β-KrF2 / r2SCAN+rVV10 / cell volume per atom 19 Å3/atom